Simulation summary

At the TASK level, K4Na2SbBi in P-6m2 shows a computed VBM–CBM gap of 1.74 eV. According to r2SCAN, ordered In$_{0.5}$Al$_{0.5}$Sb$_{0.5}$As$_{0.5}$ in P3m1 has an average electron effective mass of 0.05 mₑ.